DFT results

crystal & theory & remark & E$_{th}$ (thermochemical, 0 K) [eV] \\
\hline
the gas-phase dissociative ionization e⁻ + TaO2I → TaOI + O⁺ + 2 e⁻ & CCSD(T)//ωB97X-D3(BJ) & not checked against measurements; a ground state's spin is unsure & 20.58 \\
ionizing electron–AlBr$_3$(C$_2$H$_4$) collision in the gas phase that yields the AlBr$_3$ cation, a neutral C$_2$H$_4$ fragment and 2 free electrons & PBE0-D3(BJ)//ωB97X-D3(BJ) & not checked against measurements & 10.84 \\
the gas-phase dissociative ionization e⁻ + ZnEt(SH) → ZnEt⁺ + SH + 2 e⁻ & r²SCAN-D4//ωB97X-D3(BJ) & not checked against measurements & 10.68 \\
the gas-phase ion-pair formation e⁻ + BH(NH3) → B(NH3)⁺ + H⁻ + e⁻ & ωB97M-V//ωB97X-D3(BJ) & not checked against measurements; a ground state's spin is unsure & 8.68 \\
the gas-phase dissociative electron attachment e⁻ + Hf(NH2)2(NMe2) → Hf(NH2)2 + NMe2⁻ & ωB97M-V//ωB97X-D3(BJ) & not checked against measurements; the spin-orbit correction may lower a closed shell slightly too much & 3.23 \\
gas-phase dissociative electron attachment e⁻ + SnCl2(OMe2) → SnCl(OMe2)⁻ (as loosely held pieces) + Cl & r²SCAN-D4//ωB97X-D3(BJ) & not checked against measurements & 3.03 \\
the gas-phase dissociative electron attachment e⁻ + AlBr3(SMe2) → AlBr2(SMe2)⁻ + Br & B2GP-PLYP-D3(BJ)//ωB97X-D3(BJ) & not checked against measurements & 2.75 \\
dissociative electron ionisation of isolated Ge(GeH$_3$)Cl$_3$ (products: GeCl$_3$, GeH$_3$⁺, 2 e⁻) & r²SCAN-D4//ωB97X-D3(BJ) & not checked against measurements & 10.85 \\
gas-phase dissociative electron attachment e⁻ + Hf(EtCp)(NMe2)3 → Hf(NMe2)3⁻ + EtCp & r²SCAN-D4//ωB97X-D3(BJ) & not checked against measurements & 3.97 \\
gas-phase dissociative ionization e⁻ + HfMeCl3 → HfCl3 + CH3⁺ + 2 e⁻ & B2GP-PLYP-D3(BJ)//ωB97X-D3(BJ) & not checked against measurements & 13.13 \\
the gas-phase dissociative electron attachment e⁻ + PdCp(NH2) → Pd(NH2) + Cp⁻ & r²SCAN-D4//ωB97X-D3(BJ) & not checked against measurements & 0.74 \\
the gas-phase ion-pair formation e⁻ + PbH3 → PbH2⁺ (as loosely held pieces) + H⁻ + e⁻ & r²SCAN-D4//ωB97X-D3(BJ) & not checked against measurements & 7.54 \\